Calculated properties

## monoclinic O2Zr, N on the O site complexed with Sc on the Zr site, charge +1, spin 1/2, on the O site with 3 Zr at a mean 2.09 Å, about C1 symmetry, nucleus: Zr with 7 O at 2.04 to 2.29 Å, 3.11 Å from the atom with the most spin
DD-PBE0 on HSE06 geometries results
remark: the isotropic part is numerically unsure by about 3 MHz; the isotropic part lacks core polarization
isotropic ⁹¹Zr hyperfine coupling a: -18.5 MHz